At the r2SCAN+rVV10 level, GeMe4 adsorbed on hydroxylated α-Al2O3(0001), with 15.3 bridging OH per nm² (coverage 0.73 × 10¹⁴ cm⁻², molecular state) shows a shortest non-bonded adsorbate H to surface O distance of 2.37 Å.